* a-InGaZnO (In:Ga:Zn = 1:2:1), O atom (neighbours Ga at 1.87 Å (which has 5 O), Zn at 1.97 Å (3 O), Zn at 2.04 Å (4 O), In at 2.40 Å (6 O); 2.4 Å from the defect) at an O vacancy (charge 0; the missing O was bonded to 1 Ga and 3 Zn; nearest metals Zn at 1.5 Å, Zn at 1.6 Å, Zn at 1.6 Å, Ga at 2.7 Å and In at 3.5 Å): r2SCAN ΔSCF (remark: not checked against measurements; a learned potential made the glass) core-level O 1s binding-energy shift (relative to its element's mean in the defect-free film) -0.53 eV
* ZnGaInO4 [P2/m], oxygen interstitial neighboring an aluminum substitutional on zinc, Ga and Zn ordered in rows, charge +1, on the O site with 2 Ga at 1.89 to 1.90 Å and 2 Zn at 1.99 to 2.34 Å, atom: O with 1 O at 1.46 Å, 1 Ga at 1.87 Å and 1 Al at 1.91 Å, part of the defect: r2SCAN ΔSCF (remark: such values missed their lab check) core-level O 1s binding-energy shift (relative to the mean over O's sites in the perfect crystal) 2.84 eV, initial-state part of the O 1s shift (relative to the mean over O's sites in the perfect crystal) 2.35 eV, final-state (screening) part of the O 1s shift (relative to the mean over O's sites in the perfect crystal) 0.49 eV
* hydroxylated monoclinic ZrO2(-111), with 4.5 bridging OH per nm², O atom (in C6H18N3O3Zr; bonded to C and O) of the adsorbed product of the step O-Zr(NMe2)3* + O3 → O-Zr(NMe2)2(NMeCH2-OOOH)* (earlier: Zr(NMe2)4 binds at O-H and loses NMe2 as HNMe2), coverage 0.75 per nm²: PBEsol ΔSCF on r2SCAN+rVV10 geometries (remark: not checked against measurements; the product may have lower forms; less sure, as electrons probably drifted into a level that the hole pulls down) core-level O 1s binding-energy shift (relative to O bonded to O in gaseous O3) -3.50 eV
* amorphous In-Zn oxide (In:Zn = 5:1), O atom (neighbours In at 2.14 Å (which has 6 O), In at 2.16 Å (5 O), In at 2.16 Å (6 O), In at 2.32 Å (6 O)), defect-free, quenched sample 1: r2SCAN ΔSCF (remark: not checked against measurements; a learned potential made the glass) core-level O 1s binding-energy shift (relative to its element's mean in the defect-free film) 0.28 eV
* ZrHfO4 [Pc], hydrogen in an interstitial position neighboring an aluminum substitutional on hafnium, polar orthorhombic phase, Hf and Zr in alternate (001) planes, charge 0, atom: O with 1 H at 0.98 Å, 1 Al at 1.97 Å, 1 Hf at 2.42 Å and 1 Zr at 2.43 Å, 1.0 Å from the defect: HSE06 ΔSCF on r2SCAN geometries (remark: such values missed their lab check) core-level O 1s binding-energy shift (relative to the same site in the perfect crystal) 1.78 eV, core-level O 1s binding-energy shift (relative to the mean over O's sites in the perfect crystal) 1.54 eV
* SiO2 on InGaZnO4 (both amorphous), O atom (bonded to 1 H at 0.97 Å, 1 Zn at 2.13 Å and 2 In at 2.25 to 2.29 Å; bonded to the added H; 2.4 Å into the amorphous InGaZnO4 from the interface) at a Ga vacancy with added H (charge 0; 2.8 Å into the amorphous InGaZnO4 from the interface) in a stack: r2SCAN ΔSCF on HSE06 geometries (remark: atoms' shifts narrowly missed their lab check; one small model of the interface; includes a wider rearrangement of the stack) core-level O 1s binding-energy shift (relative to the mean line inside the amorphous InGaZnO4 without the defect) 1.20 eV
* a-InGaZnO (In:Ga:Zn = 5:1:3), O atom (of a hydroxyl; neighbours Ga at 1.84 Å (which has 4 O), Zn at 2.14 Å (5 O), In at 2.28 Å (4 O); H at 1.026 Å; 1.03 Å from the defect) at interstitial H (charge -1; as a hydroxyl; nearest metals Ga at 2.4 Å, Ga at 2.6 Å, Zn at 2.6 Å, In at 2.7 Å and In at 2.8 Å): HSE06 ΔSCF on r2SCAN geometries (remark: a learned potential made the glass; it may ionize in a larger cell; metals trap two of the electrons, and in HSE06 such forms are almost never as stable as charge +1; includes a lasting rearrangement of the glass; without the cell's charged background, about 0.2 eV higher per unit of positive charge) core-level O 1s binding-energy shift (relative to its element's mean in the defect-free film) 1.84 eV
* a-InGaZnO (In:Ga:Zn = 4:1:1), O atom (neighbours Ga at 1.88 Å (which has 5 O), In at 2.03 Å (5 O), In at 2.15 Å (6 O); 2.77 Å from the defect) at interstitial H (charge -1; as H on metal; nearest metals Zn at 1.8 Å, In at 1.8 Å, In at 2.8 Å, Ga at 2.9 Å and In at 3.0 Å): LAK ΔSCF on r2SCAN geometries (remark: not checked against measurements; a learned potential made the glass; usually not the lowest form at this charge; without the cell's charged background, about 0.2 eV higher per unit of positive charge) core-level O 1s binding-energy shift (relative to its element's mean in the defect-free film) -0.04 eV